DFT results

Calculations on KLi2I3 in P-4m2 with r2SCAN+rVV10 yield a Li NQCC (absolute value) of 0.010 MHz and a highest NQR transition frequency for Li of 0.006 MHz. With r²SCAN, we obtain for La2RuAgC in P4/mmm a Ru NQCC (absolute value) of 326 MHz, a highest NQR transition frequency for Ru of 97.7 MHz, a Vzz at the C nucleus of -3.62 ×10²¹ V/m² and a quadrupole asymmetry parameter for carbon of 0.00.